Simulation summary

tetragonal Sr2TiSnO6 (space group I4/m, No. 87) (biaxial ε∥ = +2.4%, (001) plane) was studied in rigid-ion Morse (force field) (remark: doubtful), where its energy difference ΔE with respect to the unstrained lattice equals 11.98 meV atom⁻¹ and its mean in-plane stress (negative in compression) equals 5.996 GPa.

A 2D sheet of GeSe (+1.6% in-plane biaxial strain) was studied in MS2, where its energy difference ΔE with respect to the unstrained lattice equals 3.147 meV atom⁻¹ and its average in-plane stress (tensile positive) equals 0.814 N/m.

tetragonal AgCd2CCl (space group P4/mmm, No. 123) (shear strain of +2.25% between the [100] and [001] directions) was studied in r2SCAN, where its energy difference ΔE with respect to the unstrained lattice equals 0.552 meV atom⁻¹ and its shear stress σs equals 0.425 GPa.

tetragonal Ca2Ni6P5 (space group I4/mmm, No. 139) ([001] axis strained uniaxially by +1.5%) was studied in MACE-MPA-0 (machine-learned potential), where its energy difference ΔE with respect to the unstrained lattice equals 1.303 meV atom⁻¹ and its uniaxial stress σ (positive in tension) equals 1.952 GPa.

hexagonal NbP (space group P-6m2, No. 187) (biaxial ε∥ = +0.75%, (0001) plane) was studied in PET-MAD-S 1.6 (machine-learned potential), where its energy difference ΔE with respect to the unstrained lattice equals 1.556 meV atom⁻¹ and its mean in-plane stress (negative in compression) equals 2.053 GPa.

Within PBEsol, orthorhombic YSc2InN4 (space group Pmm2, No. 25) (+2.4% (001) biaxial strain, out-of-plane dimension fixed) is found to have an energy difference ΔE with respect to the unstrained lattice of 19.34 meV atom⁻¹ and a mean in-plane stress (negative in compression) of 9.891 GPa.

hexagonal Al2SeS (space group P-6m2, No. 187) (biaxial ε∥ = -1.6%, (0001) plane) was studied in PET-OMat-S+D3(BJ) (machine-learned potential), where its energy difference ΔE with respect to the unstrained lattice equals 4.752 meV atom⁻¹ and its mean in-plane stress (negative in compression) equals -2.118 GPa.

Within PET-OMat-S (machine-learned potential), orthorhombic LiMnRhO4 (space group Imma, No. 74) ([100] axis strained uniaxially by +1%) is found to have an energy difference ΔE with respect to the unstrained lattice of 0.567 meV atom⁻¹ and a uniaxial stress σ (positive in tension) of 1.667 GPa.

Within SevenNet-0 (machine-learned potential), PbB2GeO6 (space group R-3) (+3% biaxial strain in the (0001) plane) is found to have an energy difference ΔE with respect to the unstrained lattice of 14.49 meV atom⁻¹ and a mean in-plane stress (negative in compression) of 6.999 GPa.

cubic Bi2O3 (space group Fd-3m, No. 227) (+1% (111) biaxial strain, out-of-plane dimension fixed) was studied in PET-OMAD-S+D3(BJ) (machine-learned potential), where its energy difference ΔE with respect to the unstrained lattice equals 1.097 meV atom⁻¹ and its mean in-plane stress (negative in compression) equals 1.019 GPa.

Within MACE-MPA-0 (machine-learned potential), cubic Sn3Bi2 (space group Pn-3m, No. 224) ([111] axis strained uniaxially by +4.5%) is found to have an energy difference ΔE with respect to the unstrained lattice of -0.763 meV atom⁻¹ and a uniaxial stress σ (positive in tension) of -0.156 GPa.

Within non-SCC DFTB (tight binding), zincblende BN ([110] axis strained uniaxially by +2.4%) is found to have an energy difference ΔE with respect to the unstrained lattice of 6.939 meV atom⁻¹ and a uniaxial stress σ (positive in tension) of 14.05 GPa.

orthorhombic Ca3GeS (space group Imma, No. 74) ([010] axis strained uniaxially by -1.5%) was studied in PBEsol, where its energy difference ΔE with respect to the unstrained lattice equals 0.993 meV atom⁻¹ and its uniaxial stress σ (positive in tension) equals -0.782 GPa.

Within r2SCAN, tetragonal SnSi3 (space group P-4m2, No. 115) (biaxial ε∥ = +3%, (001) plane) is found to have an energy difference ΔE with respect to the unstrained lattice of 17.46 meV atom⁻¹ and a mean in-plane stress (negative in compression) of 3.863 GPa.

Within PW91, 4H-Ge (biaxial ε∥ = -1%, (0001) plane) is found to have an energy difference ΔE with respect to the unstrained lattice of 2.266 meV atom⁻¹ and a mean in-plane stress (negative in compression) of -1.504 GPa.

Within PET-OMat-S (machine-learned potential), monoclinic Si3Ge5 (space group Cm, No. 8) (+1.5% (001) biaxial strain, out-of-plane dimension fixed) is found to have an energy difference ΔE with respect to the unstrained lattice of 5.118 meV atom⁻¹ and a mean in-plane stress (negative in compression) of 2.340 GPa.